First-principles data

Calculations on Ga4S2SeTe (space group Cm) with DFT (LDA) (remark: doubtful: it includes the strain energy of another functional's geometry) yield an energy of mixing from Ga2SeS and Ga2TeS in the C2/m structure of 8.376 meV/atom.